- dissociation of adsorbed SiH3CH3 into adsorbed CH3 and SiH3 on Si-terminated NbSi2(10-12) with 16.3 preadsorbed F atoms per nm², 1.53 nm² cell: harmonic transition-state theory on r2SCAN+rVV10//rev-vdW-DF2 (remark: the same calculation in rev-vdW-DF2 missed its lab check on clean surfaces' barriers; the layer has a lower arrangement that the search missed; the surface itself rearranges; the layer rearranges into a higher form than its reference, and a lower one may exist; may include a further rebuilding of the surface; a lower path, on which other bonds change too, may exist) log10(reaction probability per collision from the gas) at 300 °C, site blocking by the layer ignored -45.3
- bare silicon (001) surface with a 2×1 reconstruction, band of the rock of SiH2 bonded to Cl and Ge (one mode per cell) at the reacting site after the step SiH3Cl(g) → SiH2Cl* + H* (at neighbouring atoms of two dimers in one row (bare Si and bare Ge)), 2.4 nm² cell: GGA-PBEsol (remark: the product may have lower forms) harmonic frequency 449 cm^-1
- rutile tin dioxide, Rh dopant on a Sn site (Rh_Sn), in its lowest form at each charge: DD-r2SCAN (remark: not checked against measurements) Ω_rel at q = 0 -4.7 Å3
- amorphous gallium-zinc oxide (2:1 Ga:Zn), Ga atom (neighbours O at 1.81, 1.83, 1.89 and 1.92 Å; nearest metal Ga at 2.72 Å; 3.09 Å from the defect) at interstitial H (charge +1; as a hydroxyl; nearest metals Zn at 2.3 Å, Ga at 2.4 Å, Zn at 2.8 Å, Ga at 3.0 Å and Ga at 3.1 Å): HSE06 on r2SCAN geometries (remark: such values missed their lab check; a learned potential made the glass) C_Q (e²qQ/h) of ⁷¹Ga -25.2 MHz, electric field gradient asymmetry parameter 0.65
- RuCp2 adsorbed on hydroxylated tetragonal SrTiO3(001), SrO-ended, with 3.3 OH that bridge two Sr and 3.3 lattice OH per nm², coverage 0.83 per nm², intact: r2SCAN+rVV10 (remark: the real surface's reconstruction is left out; the surface is metastable, as it has a lower form) Q_Bader(adsorbate), net -0.04 e, vacuum-level change caused by the adsorbate -0.02 eV
- amorphous In-Ga-Zn oxide (In:Ga:Zn = 1:2:1), O atom (of those within 4 Å) whose 1s level changes most at an O vacancy (charge 0): LAK with a full core hole on r2SCAN geometries (remark: such values missed their lab check; a learned potential made the glass; some sites include a lasting rearrangement of the glass) mean O K-edge onset energy of the 4 sites coordinated by 1 In and 2 Ga (at a cross section of 0.25 Mb, 1 eV broadening, aligned to the experimental ZnO peak) 532.07 eV, ⟨E_onset⟩ of the O K edge (mean of 9 sites coordinated to 1 In + 1 Ga + 1 Zn, σ_abs = 0.25 Mb, broadening 1 eV, aligned to exp. ZnO peak) 531.77 eV, ⟨E_onset⟩ of the O K edge (mean of 3 sites coordinated to 1 In + 1 Ga + 2 Zn, σ_abs = 0.25 Mb, broadening 1 eV, aligned to exp. ZnO peak) 531.81 eV, E_centroid (O K-edge XAS, 528–548 eV, 1 eV broadening, calibrated to expt. ZnO peak, avg. of 32 sites) 538.58 eV, centre of gravity of the oxygen K-edge X-ray absorption from 528 to 548 eV, with 1 eV broadening and the energy scale set by the measured ZnO peak, smallest of 32 site values 537.98 eV, centre of gravity of the oxygen K-edge X-ray absorption from 528 to 548 eV, with 1 eV broadening and the energy scale set by the measured ZnO peak, largest of 32 site values 539.27 eV
- reaction Al(CH3)2(Cp)* → Al(CH3)(Cp)* + CH3* on Al/Cu-terminated η2-CuAl(001) (axes b < c < a): harmonic transition-state theory on optB88-vdW//rev-vdW-DF2 (remark: the same calculation in rev-vdW-DF2 missed its lab check on barriers) lg(k_fwd/s⁻¹) at 200 °C 11.7, lg(k_fwd/s⁻¹) at 300 °C 11.8, lg(k_fwd/s⁻¹) at 400 °C 12.0, log10 of the backward rate constant in site⁻¹ s⁻¹ at 300 °C and unit coverages 10.2, log10 of the reaction probability per incident gas molecule at 300 °C 0.0
- Ru(C6H6)(chd) adsorbed on Ru(10-15) precovered with 5.9 CO per nm², 1.69 nm² cell, chd: 1,3-cyclohexadiene: rev-vdW-DF2 (remark: this method missed its lab check on clean surfaces; an adsorbate's ring lies on the surface, and has nearly left its metal; an adsorbed state may be short-lived) ΔE_ads relative to the clean surface (positive = weaker adsorption) 0.14 eV
- clean (10-10)-oriented AlN surface, N atom (in C6H18N3Ti; bonded to 2 C and Ti) of the adsorbed product of the step Ti(NMe2)4 → Ti(NMe2)3* + NMe2*, coverage 1.08 per nm²: PBEsol ΔSCF on r2SCAN+rVV10 geometries (remark: its lab check passed, but had no case like this; the product may have lower forms) N 1s core-level binding energy (CLBE, from the surface's pre-adsorption vacuum level, aligned to one measured peak) 403.14 eV, N 1s relative binding energy (substrate line set to zero) 1.78 eV
- β-Si3N4(0001) with 6.0 NH2 and 6.0 NH per nm², reaction N-Ti(NMe2)3* + N2H4 → N-Ti(NMe2)2(NHNH2)* + HNMe2 (co-reactant's ligand exchange; following N-H* + Ti(NMe2)4 → N-Ti(NMe2)3* + HNMe2; the grafted Ti is bonded to one NH of the surface), 1.50 nm² cell: transition-state theory on HSE06-D3(BJ)//r2SCAN+rVV10 with a CCSD(T) cluster correction (remark: r2SCAN+rVV10 missed its lab check on barriers) common logarithm of the rate coefficient in s⁻¹ for reaction from the adsorbed state at T = 300 °C 4.4, common logarithm of the rate coefficient in s⁻¹ for reaction from the adsorbed state at T = 400 °C 5.7
- single Zr atom inserted into an amorphous SiN:H network with 20 at.% H, mean over cells' lowest sites: PBEsol on r2SCAN geometries (remark: not checked against measurements; the glass is a bond-switching model; the guest binds to a flaw of the glass in some cells) (2+/0) level relative to the valence band maximum 1.42 eV
- the reaction Zr(CH3)Br3* → ZrBr3* + CH3* on Al-terminated D023-ZrAl3(110): rev-vdW-DF2 (remark: this method puts whole depositions too far uphill) reaction energy E_rxn, non-interacting separate adsorbates 0.43 eV